Relaxed structures from a DFT study of these cases:
- an N vacancy with added H near the interface of pseudomorphic Al0.25Ga0.75N on GaN(0001)
- an N vacancy near the interface of pseudomorphic Al0.25Ga0.75N on GaN(0001)

They can include metastable forms and reference structures, such as a clean host or a free molecule. Learned potentials proposed many of the starting structures, and made any amorphous part.

A periodic cell (Al20Ga140HN159, charge +4), relaxed in r2SCAN:
320
Lattice="12.7344 0 0 0 11.0283 0 0 0 25.7721" pbc="T T T"
N -0.001 1.835 0.703
N 3.19 1.837 0.652
N 6.371 1.848 0.709
N 9.576 1.84 0.711
N 1.585 4.59 0.699
N 4.775 4.594 0.699
N 7.954 4.606 0.724
N 11.136 4.583 0.697
N 12.731 7.346 0.653
N 3.181 7.352 0.7
N 6.366 7.358 0.652
N 9.549 7.359 0.704
N 1.595 10.107 0.701
N 4.773 10.109 0.709
N 7.964 10.111 0.706
N 11.148 10.106 0.715
Ga 1.608 0.91 1.363
Ga 4.741 0.899 1.385
Ga 7.966 0.922 1.355
Ga 11.186 0.886 1.419
Ga 0.024 3.658 1.39
Ga 3.18 3.668 1.361
Ga 6.358 3.712 1.405
Ga 9.532 3.703 1.401
Ga 1.589 6.435 1.356
Ga 4.769 6.442 1.36
Ga 7.947 6.46 1.376
Ga 11.15 6.464 1.379
Ga 0.017 9.176 1.362
Ga 3.174 9.181 1.369
Ga 6.332 9.174 1.383
Ga 9.585 9.185 1.398
N 1.596 0.921 3.295
N 4.776 0.922 3.302
N 7.962 0.922 3.276
N 11.148 0.917 3.324
N 3.184 3.674 3.293
N 6.368 3.678 3.314
N 9.552 3.68 3.308
N 12.733 3.675 3.307
N 1.59 6.433 3.291
N 4.779 6.435 3.293
N 7.957 6.438 3.301
N 11.143 6.433 3.298
N 0.001 9.187 3.296
N 3.185 9.191 3.3
N 6.369 9.191 3.301
N 9.552 9.192 3.311
Ga 0.011 1.838 3.974
Ga 3.182 1.843 3.966
Ga 6.368 1.837 3.964
Ga 9.552 1.837 3.968
Ga 1.596 4.6 3.959
Ga 4.767 4.601 3.963
Ga 7.957 4.604 3.974
Ga 11.149 4.599 3.971
Ga 0.007 7.352 3.963
Ga 3.183 7.352 3.956
Ga 6.363 7.351 3.969
Ga 9.549 7.35 3.97
Ga 1.594 10.108 3.959
Ga 4.771 10.108 3.966
Ga 7.958 10.111 3.963
Ga 11.152 10.101 3.977
N 0.003 1.839 5.902
N 3.185 1.839 5.897
N 6.37 1.838 5.893
N 9.55 1.839 5.896
N 1.593 4.596 5.893
N 4.776 4.596 5.895
N 7.96 4.597 5.901
N 11.143 4.596 5.899
N 0 7.352 5.896
N 3.184 7.352 5.891
N 6.368 7.354 5.899
N 9.551 7.353 5.899
N 1.592 10.11 5.894
N 4.777 10.111 5.896
N 7.96 10.113 5.894
N 11.144 10.108 5.904
Ga 4.776 0.92 6.549
Ga 3.184 3.678 6.549
Ga 1.594 6.434 6.546
Ga 4.774 6.435 6.549
Ga 3.183 9.19 6.547
Ga 6.367 9.193 6.55
Ga 1.594 0.918 6.551
Ga 7.959 0.92 6.553
Ga 11.144 0.92 6.552
Ga 0.003 3.678 6.553
Ga 6.366 3.677 6.551
Ga 9.551 3.677 6.553
Ga 7.959 6.436 6.554
Ga 11.144 6.435 6.552
Ga 0.003 9.19 6.551
Ga 9.55 9.191 6.553
N 1.592 0.92 8.49
N 4.777 0.92 8.489
N 7.959 0.92 8.492
N 11.142 0.92 8.491
N 0 3.677 8.493
N 3.184 3.677 8.488
N 6.367 3.676 8.492
N 9.551 3.676 8.491
N 1.592 6.434 8.486
N 4.776 6.434 8.489
N 7.959 6.434 8.492
N 11.142 6.434 8.491
N 0 9.191 8.49
N 3.185 9.191 8.489
N 6.368 9.192 8.489
N 9.55 9.192 8.494
Ga 0.001 1.838 9.133
Ga 3.185 1.839 9.129
Ga 6.367 1.838 9.135
Ga 9.551 1.839 9.134
Ga 1.594 4.597 9.131
Ga 4.775 4.597 9.132
Ga 7.96 4.596 9.134
Ga 11.142 4.597 9.134
Ga 0.001 7.353 9.129
Ga 3.184 7.352 9.13
Ga 6.367 7.354 9.13
Ga 9.551 7.352 9.134
Ga 1.592 10.11 9.131
Ga 4.777 10.111 9.132
Ga 7.958 10.111 9.135
Ga 11.144 10.111 9.133
N -0.001 1.836 11.082
N 3.185 1.839 11.076
N 6.369 1.836 11.085
N 9.55 1.839 11.081
N 1.594 4.598 11.08
N 4.774 4.597 11.082
N 7.961 4.596 11.085
N 11.139 4.597 11.083
N 0 7.353 11.075
N 3.184 7.35 11.079
N 6.367 7.354 11.077
N 9.551 7.351 11.084
N 1.59 10.111 11.08
N 4.778 10.112 11.083
N 7.957 10.113 11.086
N 11.144 10.112 11.084
Ga 1.594 0.92 11.712
Ga 4.774 0.921 11.715
Ga 7.961 0.921 11.72
Ga 11.141 0.921 11.717
Ga 0.001 3.678 11.702
Ga 3.183 3.676 11.712
Ga 6.366 3.676 11.706
Ga 9.551 3.675 11.718
Ga 1.59 6.435 11.713
Ga 4.776 6.435 11.712
Ga 7.957 6.435 11.713
Ga 11.145 6.435 11.713
Ga 0.001 9.189 11.712
Ga 3.183 9.19 11.701
Ga 6.367 9.19 11.716
Ga 9.55 9.192 11.706
N 1.623 0.937 13.674
N 4.745 0.939 13.681
N 7.99 0.938 13.688
N 11.11 0.939 13.683
N 3.182 3.642 13.674
N 9.551 3.64 13.685
N 0 3.678 13.652
N 6.366 3.675 13.659
N 1.561 6.452 13.674
N 4.805 6.452 13.674
N 7.928 6.452 13.676
N 11.174 6.452 13.676
N 0.001 9.155 13.674
N 3.182 9.191 13.65
N 6.368 9.157 13.681
N 9.548 9.192 13.659
Ga 0.003 1.841 14.272
Al 3.181 1.841 14.262
Ga 6.366 1.838 14.28
Al 9.551 1.839 14.274
Ga 1.592 4.598 14.275
Ga 4.771 4.598 14.272
Ga 7.958 4.598 14.273
Ga 11.146 4.598 14.274
Al 0.001 7.353 14.264
Ga 3.182 7.353 14.274
Al 6.365 7.351 14.262
Ga 9.552 7.351 14.273
Ga 1.591 10.11 14.274
Ga 4.771 10.109 14.272
Ga 7.958 10.11 14.281
Ga 11.146 10.108 14.272
N 3.18 1.841 16.165
N 9.548 1.837 16.192
N 0.003 1.877 16.24
N 1.56 4.579 16.242
N 4.8 4.58 16.24
N 7.927 4.582 16.245
N 11.176 4.58 16.245
N 6.364 7.35 16.165
N 0.001 7.353 16.168
N 3.181 7.389 16.241
N 9.552 7.386 16.241
N 1.622 10.093 16.241
N 4.739 10.09 16.24
N 11.115 10.089 16.24
N 6.367 1.873 16.265
N 7.988 10.093 16.266
Ga 1.597 0.921 16.821
Ga 4.755 0.917 16.81
Ga 7.961 0.921 16.823
Ga 11.153 0.915 16.808
Al 0.004 3.677 16.82
Ga 3.179 3.672 16.821
Al 6.361 3.689 16.808
Ga 9.552 3.685 16.811
Ga 1.586 6.437 16.823
Ga 4.774 6.438 16.821
Ga 7.952 6.443 16.818
Ga 11.152 6.441 16.82
Ga 0.004 9.183 16.822
Al 3.178 9.189 16.821
Ga 6.353 9.177 16.81
Al 9.562 9.184 16.812
N 0.002 3.676 18.729
N 6.356 3.696 18.718
N 3.18 9.191 18.727
N 9.567 9.179 18.722
N 1.624 0.937 18.796
N 4.724 0.932 18.791
N 11.13 0.93 18.784
N 3.179 3.638 18.797
N 9.553 3.656 18.798
N 1.558 6.453 18.797
N 4.801 6.455 18.796
N 7.924 6.46 18.797
N 11.18 6.457 18.8
N 6.349 9.14 18.791
N 0.002 9.153 18.797
N 7.986 0.935 18.886
Ga 6.305 1.878 19.306
Al 9.603 1.857 19.309
Ga 7.961 10.034 19.305
Ga 0.013 1.845 19.371
Al 3.17 1.842 19.377
Ga 1.588 4.599 19.377
Ga 4.759 4.606 19.371
Ga 7.943 4.607 19.355
Ga 11.164 4.605 19.356
Al 6.356 7.342 19.378
Ga 9.555 7.347 19.375
Al 0.008 7.357 19.379
Ga 3.177 7.362 19.377
Ga 1.597 10.106 19.376
Ga 4.757 10.102 19.374
Ga 11.15 10.103 19.373
N 9.586 1.844 21.247
N 3.184 1.84 21.282
N 4.796 4.581 21.349
N 7.915 4.58 21.343
N 6.364 7.35 21.287
N 0.003 7.359 21.284
N 7.988 10.062 21.348
Ga 7.954 0.91 21.364
N 0.001 1.878 21.355
N 6.348 1.891 21.354
N 1.555 4.579 21.358
N 11.181 4.585 21.362
N 3.179 7.395 21.353
N 9.549 7.391 21.361
N 1.626 10.091 21.352
N 4.743 10.093 21.357
N 11.108 10.093 21.358
Ga 9.558 3.694 21.806
Ga 1.6 0.915 21.926
Ga 4.751 0.914 21.925
Ga 11.159 0.912 21.924
Al 0.007 3.674 21.929
Ga 3.175 3.671 21.932
Al 6.346 3.699 21.922
Ga 1.588 6.44 21.941
Ga 4.765 6.441 21.93
Ga 7.949 6.442 21.933
Ga 11.158 6.452 21.913
Ga 0.009 9.187 21.939
Al 3.177 9.189 21.947
Ga 6.346 9.174 21.925
Al 9.564 9.188 21.935
H 8.443 2.822 23.493
N 9.238 3.4 23.809
N -0.001 3.658 23.848
N 6.336 3.7 23.844
N 9.567 9.19 23.849
N 1.636 0.922 23.897
N 4.717 0.927 23.903
N 11.153 0.918 23.905
N 3.177 3.624 23.908
N 1.553 6.453 23.913
N 4.79 6.459 23.901
N 7.923 6.457 23.916
N 11.193 6.482 23.897
N 6.347 9.137 23.904
N 0.004 9.165 23.909
N 3.188 9.194 23.85
Ga 0.083 1.823 24.538
Al 3.135 1.835 24.535
Ga 1.63 4.609 24.531
Ga 4.71 4.645 24.531
Al 6.329 7.316 24.536
Ga 9.567 7.313 24.542
Al 0.037 7.397 24.536
Ga 3.171 7.37 24.529
Ga 1.605 10.1 24.53
Ga 4.75 10.096 24.549
Ga 7.87 4.656 24.589
Ga 11.44 4.776 24.623
Ga 11.167 10.091 24.553
Ga 6.003 2.045 24.662
Al 10.002 2.009 24.749
Ga 7.96 9.718 24.652

A periodic cell (Al20Ga140HN159, charge +4), relaxed in r2SCAN:
320
Lattice="12.7344 0 0 0 11.0283 0 0 0 25.7721" pbc="T T T"
N 6.608 1.865 0.526
H 6.045 1.031 0.705
N 3.136 1.846 0.652
N 9.635 1.865 0.672
N 12.725 1.854 0.689
N 1.592 4.59 0.701
N 4.784 4.572 0.694
N 7.96 4.593 0.705
N 11.15 4.604 0.697
N 3.185 7.329 0.697
N 0.004 7.352 0.657
N 6.365 7.365 0.659
N 9.553 7.354 0.7
N 1.594 10.107 0.708
N 4.761 10.108 0.718
N 7.969 10.109 0.713
N 11.147 10.11 0.713
Ga 1.52 0.912 1.361
Ga 8.137 0.904 1.357
Ga 11.197 0.898 1.392
Ga 0.005 3.688 1.368
Ga 3.171 3.686 1.365
Ga 6.375 3.728 1.383
Ga 9.566 3.724 1.387
Ga 1.578 6.425 1.351
Ga 4.779 6.432 1.357
Ga 7.955 6.449 1.357
Ga 11.161 6.444 1.358
Ga 3.138 9.124 1.371
Ga 0.006 9.167 1.358
Ga 6.345 9.172 1.397
Ga 9.598 9.164 1.394
Ga 4.336 0.729 1.545
N 1.591 0.918 3.296
N 4.744 0.906 3.346
N 7.97 0.917 3.262
N 11.144 0.915 3.309
N 3.181 3.671 3.298
N 6.364 3.657 3.289
N 9.552 3.675 3.304
N 12.732 3.673 3.301
N 1.588 6.432 3.291
N 4.779 6.426 3.292
N 7.955 6.428 3.291
N 11.143 6.434 3.294
N 0 9.186 3.296
N 3.183 9.184 3.302
N 6.367 9.187 3.311
N 9.552 9.187 3.31
Ga 6.376 1.829 3.946
Ga 9.561 1.843 3.972
Ga 12.732 1.844 3.973
Ga 3.144 1.864 4.012
Ga 1.585 4.601 3.959
Ga 4.768 4.591 3.961
Ga 7.961 4.595 3.963
Ga 11.149 4.601 3.965
Ga 0.001 7.35 3.961
Ga 3.179 7.337 3.961
Ga 6.369 7.337 3.968
Ga 9.552 7.341 3.964
Ga 1.586 10.103 3.966
Ga 4.771 10.068 4.004
Ga 7.964 10.103 3.965
Ga 11.15 10.101 3.971
N 3.177 1.839 5.922
N 6.365 1.828 5.876
N 9.547 1.835 5.896
N 12.733 1.836 5.902
N 1.591 4.593 5.894
N 4.775 4.59 5.892
N 7.955 4.59 5.892
N 11.141 4.593 5.897
N 3.184 7.348 5.894
N 6.367 7.349 5.898
N 9.548 7.349 5.896
N 12.733 7.35 5.896
N 1.591 10.107 5.898
N 4.774 10.101 5.917
N 7.958 10.11 5.893
N 11.142 10.107 5.901
Ga 6.365 3.67 6.548
Ga 1.583 0.912 6.565
Ga 4.775 0.916 6.557
Ga 7.957 0.916 6.553
Ga 11.141 0.916 6.555
Ga -0.001 3.676 6.555
Ga 3.18 3.683 6.561
Ga 9.55 3.676 6.552
Ga 1.589 6.431 6.55
Ga 4.774 6.429 6.552
Ga 7.958 6.429 6.553
Ga 11.142 6.432 6.552
Ga 3.176 9.181 6.561
Ga 6.372 9.184 6.56
Ga 9.55 9.186 6.553
Ga 12.733 9.186 6.554
N 1.589 0.917 8.499
N 4.776 0.919 8.492
N 7.956 0.918 8.49
N 11.139 0.919 8.492
N 3.183 3.678 8.496
N 6.366 3.672 8.489
N 9.549 3.675 8.489
N 12.733 3.676 8.495
N 1.59 6.433 8.489
N 4.775 6.431 8.49
N 7.957 6.43 8.491
N 11.14 6.433 8.49
N 3.182 9.188 8.498
N 6.368 9.189 8.495
N 9.548 9.19 8.493
N 12.732 9.19 8.492
Ga 3.182 1.838 9.137
Ga 6.367 1.836 9.141
Ga 9.549 1.838 9.136
Ga 12.731 1.837 9.14
Ga 1.59 4.597 9.138
Ga 4.775 4.595 9.138
Ga 7.958 4.593 9.137
Ga 11.139 4.596 9.136
Ga 3.182 7.348 9.137
Ga 6.366 7.35 9.136
Ga 9.549 7.35 9.136
Ga 12.733 7.351 9.133
Ga 1.588 10.108 9.141
Ga 4.776 10.108 9.139
Ga 7.958 10.11 9.14
Ga 11.142 10.109 9.138
N 3.184 1.839 11.081
N 6.367 1.836 11.088
N 9.548 1.839 11.082
N 12.732 1.836 11.087
N 1.593 4.598 11.084
N 4.774 4.597 11.085
N 7.96 4.596 11.085
N 11.138 4.597 11.084
N 3.183 7.35 11.084
N -0.001 7.353 11.078
N 6.367 7.354 11.081
N 9.549 7.352 11.085
N 1.588 10.111 11.086
N 4.778 10.112 11.087
N 7.956 10.114 11.088
N 11.143 10.112 11.086
Ga 1.592 0.921 11.72
Ga 4.773 0.922 11.723
Ga 7.96 0.922 11.726
Ga 11.139 0.922 11.723
Ga 3.182 3.676 11.719
Ga 6.366 3.677 11.713
Ga 9.55 3.675 11.723
Ga 12.733 3.678 11.708
Ga 1.589 6.436 11.72
Ga 4.776 6.435 11.72
Ga 7.957 6.435 11.719
Ga 11.143 6.436 11.718
Ga 3.182 9.19 11.709
Ga 6.367 9.19 11.722
Ga 9.549 9.192 11.712
Ga 12.733 9.189 11.72
N 1.622 0.94 13.679
N 4.746 0.941 13.687
N 7.989 0.94 13.692
N 11.109 0.941 13.686
N 3.182 3.644 13.679
N 9.55 3.642 13.686
N 0 3.68 13.655
N 6.366 3.677 13.664
N 1.56 6.455 13.679
N 4.805 6.454 13.679
N 7.928 6.454 13.679
N 11.173 6.455 13.678
N -0.001 9.158 13.679
N 3.182 9.193 13.656
N 6.368 9.159 13.686
N 9.548 9.194 13.662
Ga 0.001 1.843 14.28
Al 3.181 1.843 14.27
Ga 6.367 1.841 14.29
Al 9.55 1.841 14.28
Ga 1.591 4.6 14.282
Ga 4.772 4.6 14.282
Ga 7.959 4.6 14.281
Ga 11.145 4.6 14.28
Al 0 7.356 14.271
Ga 3.182 7.355 14.282
Al 6.366 7.353 14.27
Ga 9.551 7.353 14.28
Ga 1.591 10.113 14.282
Ga 4.772 10.111 14.28
Ga 7.959 10.113 14.289
Ga 11.144 10.112 14.281
N 3.181 1.844 16.172
N 9.548 1.842 16.194
N 0.002 1.88 16.246
N 1.561 4.583 16.246
N 4.803 4.584 16.247
N 7.928 4.586 16.249
N 11.176 4.584 16.246
N 0.001 7.357 16.172
N 3.182 7.393 16.247
N 6.366 7.354 16.172
N 9.552 7.391 16.246
N 1.622 10.097 16.247
N 4.74 10.095 16.248
N 11.115 10.095 16.247
N 6.369 1.877 16.273
N 7.989 10.099 16.272
Ga 1.595 0.925 16.828
Ga 4.756 0.922 16.819
Ga 7.965 0.928 16.835
Ga 11.149 0.922 16.822
Al 0.002 3.683 16.828
Ga 3.179 3.676 16.828
Al 6.365 3.694 16.821
Ga 9.555 3.688 16.82
Ga 1.586 6.441 16.83
Ga 4.776 6.443 16.828
Ga 7.954 6.446 16.828
Ga 11.152 6.443 16.829
Ga 0.003 9.187 16.829
Al 3.178 9.193 16.828
Ga 6.355 9.181 16.819
Al 9.561 9.189 16.821
N 0.003 3.683 18.733
N 6.364 3.703 18.732
N 3.18 9.196 18.733
N 9.565 9.187 18.729
N 1.623 0.941 18.802
N 4.726 0.938 18.802
N 11.124 0.94 18.797
N 3.181 3.644 18.801
N 9.557 3.661 18.796
N 1.559 6.458 18.801
N 4.803 6.462 18.802
N 7.927 6.464 18.803
N 11.18 6.461 18.803
N 6.353 9.148 18.799
N 0.002 9.159 18.801
N 7.991 0.945 18.892
Ga 6.312 1.882 19.315
Al 9.602 1.874 19.337
Ga 7.963 10.048 19.319
Al 3.168 1.849 19.381
Ga 0.011 1.855 19.379
Ga 1.587 4.603 19.383
Ga 4.762 4.611 19.376
Ga 7.962 4.611 19.373
Ga 11.162 4.608 19.38
Al 6.361 7.347 19.385
Al 0.005 7.361 19.385
Ga 3.177 7.365 19.384
Ga 9.559 7.353 19.383
Ga 1.595 10.111 19.383
Ga 4.758 10.104 19.378
Ga 11.15 10.11 19.38
N 3.18 1.848 21.288
N 9.58 1.864 21.28
N 0.004 7.363 21.287
N 6.367 7.358 21.294
Ga 7.959 0.926 21.405
N 0.002 1.885 21.358
N 6.346 1.898 21.372
N 1.56 4.584 21.36
N 4.801 4.588 21.352
N 7.937 4.591 21.354
N 11.18 4.587 21.359
N 3.18 7.4 21.359
N 9.552 7.402 21.363
N 1.624 10.096 21.359
N 4.742 10.095 21.365
N 7.987 10.076 21.361
N 11.11 10.1 21.361
Ga 1.593 0.921 21.929
Ga 4.742 0.917 21.91
Ga 11.159 0.92 21.927
Al 0.006 3.686 21.943
Ga 3.177 3.681 21.938
Al 6.37 3.722 21.906
Ga 9.559 3.702 21.927
Ga 1.585 6.443 21.945
Ga 4.769 6.447 21.931
Ga 7.958 6.453 21.942
Ga 11.159 6.45 21.929
Ga 0.006 9.187 21.946
Ga 6.349 9.18 21.931
Al 9.566 9.195 21.937
Al 3.174 9.192 21.95
N 6.379 3.753 23.815
N 1.631 0.925 23.903
N 4.722 0.936 23.91
N 11.134 0.932 23.902
N 3.186 3.633 23.919
N 0.004 3.68 23.853
N 9.557 3.67 23.907
N 1.556 6.458 23.914
N 4.793 6.467 23.906
N 7.927 6.47 23.921
N 11.194 6.476 23.902
N 6.344 9.146 23.92
N -0.001 9.16 23.918
N 3.186 9.2 23.859
N 9.569 9.201 23.851
Al 3.133 1.846 24.522
Ga 0.067 1.854 24.512
Ga 6.064 2.075 24.493
Ga 1.59 4.61 24.524
Ga 7.974 4.627 24.539
Ga 4.725 4.65 24.52
Ga 11.202 4.658 24.524
Al 6.339 7.311 24.536
Ga 9.582 7.314 24.528
Al 0.016 7.368 24.532
Ga 3.166 7.364 24.517
Ga 1.591 10.101 24.524
Ga 4.747 10.1 24.537
Ga 11.166 10.108 24.546
Al 9.953 2.071 24.669
Ga 7.969 9.717 24.651

A periodic cell (Al20Ga140HN159, charge +2), relaxed in r2SCAN:
320
Lattice="12.7344 0 0 0 11.0283 0 0 0 25.7721" pbc="T T T"
N 9.32 1.891 0.504
H 9.979 1.119 0.601
N 0.049 1.849 0.708
N 6.325 1.85 0.677
N 3.198 1.85 0.651
N 1.591 4.589 0.707
N 4.776 4.601 0.702
N 7.958 4.597 0.699
N 11.143 4.58 0.7
N 0.001 7.329 0.658
N 3.182 7.352 0.706
N 6.367 7.356 0.659
N 9.551 7.368 0.709
N 1.595 10.107 0.714
N 4.77 10.109 0.705
N 7.958 10.127 0.689
N 11.158 10.107 0.719
Ga 1.677 0.918 1.347
Ga 4.751 0.915 1.341
Ga 3.188 3.679 1.343
Ga 6.359 3.693 1.347
Ga 9.549 3.707 1.341
Ga 1.597 6.425 1.342
Ga 4.779 6.44 1.341
Ga 7.95 6.445 1.341
Ga 11.143 6.434 1.343
Ga 0.041 9.122 1.348
Ga 6.353 9.176 1.339
Ga 7.838 0.907 1.36
Ga 0.009 3.692 1.368
Ga 3.189 9.179 1.356
Ga 9.547 9.194 1.368
Ga 11.566 0.722 1.552
N 1.601 0.918 3.295
N 4.78 0.918 3.286
N 7.962 0.918 3.282
N 0.006 3.674 3.307
N 3.188 3.672 3.292
N 6.37 3.671 3.288
N 9.559 3.656 3.273
N 1.594 6.432 3.291
N 4.781 6.434 3.289
N 7.961 6.428 3.288
N 11.145 6.428 3.29
N 0.003 9.182 3.295
N 3.188 9.189 3.3
N 6.374 9.188 3.284
N 9.552 9.191 3.304
N 11.178 0.903 3.361
Ga 6.364 1.841 3.95
Ga 9.548 1.835 3.941
Ga 1.604 4.6 3.947
Ga 4.779 4.597 3.94
Ga 7.96 4.59 3.936
Ga 11.146 4.592 3.946
Ga 3.189 7.349 3.943
Ga 6.37 7.348 3.943
Ga 9.55 7.341 3.944
Ga 4.78 10.107 3.942
Ga 7.956 10.103 3.95
Ga 3.198 1.841 3.953
Ga 0.046 1.863 4.001
Ga 0.006 7.338 3.951
Ga 1.601 10.104 3.951
Ga 11.146 10.063 3.993
N 0.012 1.839 5.92
N 3.19 1.836 5.894
N 6.373 1.836 5.888
N 9.558 1.831 5.88
N 1.597 4.594 5.892
N 4.78 4.593 5.886
N 7.965 4.59 5.881
N 11.145 4.591 5.888
N 0.003 7.348 5.893
N 9.553 7.349 5.888
N 3.187 7.35 5.889
N 6.372 7.351 5.887
N 1.594 10.108 5.894
N 4.78 10.108 5.887
N 7.963 10.108 5.89
N 11.147 10.1 5.915
Ga 4.782 0.915 6.54
Ga 7.963 0.917 6.539
Ga 11.147 0.916 6.547
Ga 3.189 3.676 6.54
Ga 6.371 3.676 6.537
Ga 9.554 3.672 6.537
Ga 1.598 6.431 6.54
Ga 4.779 6.431 6.535
Ga 7.961 6.428 6.534
Ga 11.143 6.431 6.54
Ga 3.189 9.187 6.538
Ga 6.369 9.187 6.538
Ga 9.547 9.182 6.55
Ga 1.605 0.913 6.554
Ga 0.005 3.685 6.552
Ga 0.01 9.182 6.551
N 1.596 0.917 8.494
N 4.779 0.918 8.485
N 7.962 0.919 8.483
N 11.144 0.918 8.489
N 0.001 3.678 8.495
N 3.186 3.676 8.485
N 6.369 3.676 8.484
N 9.552 3.674 8.482
N 1.594 6.433 8.486
N 4.777 6.433 8.482
N 7.961 6.431 8.481
N 11.143 6.432 8.485
N 0.003 9.189 8.492
N 3.186 9.19 8.487
N 6.369 9.19 8.483
N 9.55 9.188 8.493
Ga 0.002 1.837 9.133
Ga 3.188 1.839 9.13
Ga 6.37 1.837 9.129
Ga 9.552 1.838 9.13
Ga 1.597 4.597 9.133
Ga 4.777 4.596 9.128
Ga 7.961 4.595 9.128
Ga 11.141 4.596 9.132
Ga 0.001 7.349 9.13
Ga 9.551 7.348 9.132
Ga 3.186 7.351 9.129
Ga 6.369 7.351 9.125
Ga 1.595 10.108 9.135
Ga 4.779 10.109 9.13
Ga 7.957 10.11 9.132
Ga 11.145 10.108 9.133
N -0.001 1.837 11.083
N 3.184 1.84 11.077
N 6.367 1.837 11.08
N 9.55 1.84 11.077
N 1.594 4.598 11.082
N 4.773 4.598 11.079
N 7.961 4.598 11.079
N 11.138 4.598 11.082
N -0.001 7.353 11.077
N 3.183 7.351 11.079
N 6.367 7.354 11.074
N 9.55 7.351 11.082
N 1.589 10.111 11.084
N 4.777 10.112 11.08
N 7.956 10.113 11.082
N 11.144 10.112 11.082
Ga 1.593 0.922 11.722
Ga 4.774 0.921 11.721
Ga 7.959 0.922 11.722
Ga 11.14 0.921 11.723
Ga -0.001 3.678 11.71
Ga 3.184 3.676 11.721
Ga 6.367 3.678 11.709
Ga 9.549 3.676 11.722
Ga 1.59 6.436 11.721
Ga 4.777 6.436 11.719
Ga 7.956 6.435 11.721
Ga 11.143 6.435 11.722
Ga 3.184 9.191 11.71
Ga 6.366 9.19 11.72
Ga 9.549 9.192 11.71
Ga 12.733 9.19 11.722
N 1.619 0.941 13.68
N 4.742 0.94 13.68
N 7.987 0.941 13.682
N 11.108 0.94 13.682
N 3.181 3.644 13.679
N 9.547 3.643 13.681
N 6.364 3.679 13.656
N 12.73 3.679 13.657
N 1.558 6.455 13.679
N 4.803 6.455 13.678
N 7.925 6.454 13.68
N 11.17 6.454 13.681
N 3.181 9.194 13.656
N 6.364 9.158 13.68
N 9.547 9.194 13.657
N 12.73 9.158 13.681
Al 3.18 1.842 14.279
Ga 6.364 1.842 14.292
Al 9.547 1.842 14.282
Ga 12.731 1.842 14.293
Ga 1.588 4.599 14.29
Ga 4.772 4.599 14.29
Ga 7.955 4.598 14.293
Ga 11.139 4.599 14.293
Ga 3.18 7.356 14.29
Al 6.364 7.356 14.279
Ga 9.547 7.356 14.291
Al 12.731 7.356 14.279
Ga 1.589 10.113 14.291
Ga 4.772 10.112 14.291
Ga 7.956 10.113 14.292
Ga 11.139 10.113 14.294
N 3.178 1.843 16.177
N 9.545 1.843 16.181
N 1.555 4.582 16.25
N 3.178 7.393 16.25
N 6.362 7.358 16.176
N 12.729 7.358 16.176
N 6.362 1.878 16.254
N 12.727 1.878 16.254
N 4.801 4.583 16.25
N 7.923 4.582 16.255
N 11.167 4.583 16.254
N 9.546 7.395 16.252
N 1.617 10.097 16.251
N 4.739 10.096 16.252
N 7.984 10.098 16.255
N 11.106 10.098 16.256
Ga 1.592 0.927 16.845
Ga 4.762 0.927 16.845
Ga 7.959 0.928 16.845
Ga 3.177 3.675 16.844
Al 6.36 3.682 16.841
Ga 9.545 3.675 16.849
Al 12.73 3.682 16.842
Ga 1.58 6.441 16.845
Ga 4.775 6.442 16.844
Ga 7.948 6.444 16.843
Ga 11.143 6.444 16.844
Al 3.177 9.194 16.841
Ga 6.361 9.189 16.845
Al 9.545 9.196 16.845
Ga 12.729 9.189 16.846
Ga 11.131 0.928 16.85
N 6.357 3.681 18.741
N 12.728 3.682 18.739
N 3.174 9.196 18.738
N 9.542 9.2 18.747
N 1.616 0.944 18.81
N 4.734 0.945 18.812
N 7.983 0.945 18.819
N 11.098 0.947 18.822
N 3.175 3.645 18.808
N 9.543 3.643 18.82
N 1.551 6.459 18.808
N 4.801 6.459 18.808
N 7.919 6.463 18.807
N 11.168 6.463 18.809
N 6.36 9.161 18.813
N 12.726 9.16 18.811
Al 3.173 1.846 19.4
Al 9.539 1.845 19.405
Ga 6.356 1.851 19.391
Ga 12.729 1.853 19.4
Ga 1.58 4.6 19.401
Ga 4.769 4.601 19.399
Ga 7.941 4.606 19.391
Ga 11.147 4.604 19.393
Ga 3.175 7.364 19.401
Al 6.358 7.359 19.4
Ga 9.544 7.365 19.401
Al 12.729 7.36 19.402
Ga 1.59 10.112 19.401
Ga 4.758 10.11 19.397
Ga 7.955 10.113 19.395
Ga 11.133 10.111 19.401
N 3.172 1.846 21.297
N 9.531 1.847 21.334
N 6.357 7.362 21.296
N 12.728 7.362 21.3
N 6.355 1.881 21.38
N 12.724 1.884 21.372
N 1.55 4.582 21.368
N 4.8 4.582 21.367
N 7.909 4.595 21.357
N 11.174 4.591 21.361
N 3.175 7.395 21.366
N 9.542 7.405 21.372
N 1.616 10.097 21.369
N 4.73 10.095 21.364
N 7.979 10.103 21.387
N 11.103 10.099 21.374
Ga 4.745 0.921 21.948
Ga 7.935 0.925 21.938
Ga 11.14 0.924 21.947
Ga 9.54 3.716 21.922
Ga 1.59 0.927 21.958
Ga 3.174 3.678 21.958
Al 6.357 3.692 21.954
Al 12.728 3.687 21.961
Ga 1.58 6.442 21.96
Ga 4.77 6.443 21.958
Ga 7.942 6.454 21.957
Ga 11.143 6.452 21.957
Al 3.171 9.192 21.962
Ga 6.344 9.185 21.953
Al 9.547 9.201 21.963
Ga 12.732 9.188 21.962
N 1.613 0.943 23.927
N 4.73 0.936 23.912
N 11.071 0.956 23.931
N 3.177 3.641 23.922
N 6.37 3.674 23.856
N 9.529 3.687 23.881
N 12.723 3.68 23.865
N 1.549 6.457 23.924
N 4.807 6.457 23.922
N 7.915 6.473 23.922
N 11.165 6.469 23.924
N 3.174 9.192 23.862
N 6.354 9.165 23.919
N 9.541 9.223 23.87
N 12.722 9.161 23.932
Al 9.537 1.917 24.391
Al 3.17 1.85 24.526
Ga 6.315 1.857 24.509
Ga 12.731 1.853 24.516
Ga 1.585 4.601 24.525
Ga 4.763 4.603 24.525
Ga 7.939 4.623 24.521
Ga 11.149 4.613 24.517
Ga 3.176 7.357 24.525
Al 6.356 7.355 24.535
Ga 9.542 7.363 24.529
Al 12.731 7.355 24.529
Ga 1.592 10.109 24.526
Ga 4.751 10.107 24.528
Ga 7.938 10.085 24.518
Ga 11.142 10.12 24.521
